First-principles data

At the r²SCAN level, a gallium dangling bond back-bonded to three N atoms with an S atom added, near the interface of SiO2 on the polar faces of GaN (SiO2/GaN interface 1, gallium-polar (0001) orientation of the GaN, 0.7 Å into the GaN) (remark: one site in one model; one charge is only metastable; a lower structure may be missing; the passivant also bonds to other atoms; the same calculation in HSE06 missed its lab check) shows a thermodynamic charge-state transition energy (+2/+1) from the valence band top of GaN of -0.70 eV.

According to TASK, an O vacancy with 2 H atoms added near the interface between Al2O3 and GaN(0001) (4.8 Å inside the a-Al2O3 layer, measured from interface 1 with the Ga-face (0001) of GaN) (remark: one site in one model; the passivant doesn't stay bonded at the defect; a nearby site is lower; a lower state of another sort isn't counted; the same calculation in HSE06 missed its lab check) has a thermodynamic charge-state transition energy (+4/+2) from the valence band top of GaN of 0.29 eV.